[HSE06 on r2SCAN geometries] amorphous InGaZnO4 (cooled at 270 K/ps), O atom (bonded to 3 Ga at 1.87 to 1.89 Å), defect-free, quenched sample 5 (remark: such values missed their lab check; a learned potential made the glass): quadrupole coupling C_Q of ¹⁷O = 5.20 MHz